* bare Ir(111) surface, surface Ir atom (bonded to 9 Ir, and to Ta of the adsorbate; level with the adsorbate-free surface's top heavy atom) beside intact adsorbed TaCl5, surface coverage 0.98 nm⁻²: r²SCAN+rVV10 minimum bond distance r_min(Ir–Ir) 2.68 Å, length of the longest iridium–iridium bond 2.81 Å, r(Ir_surf–Ta_ads) 2.51 Å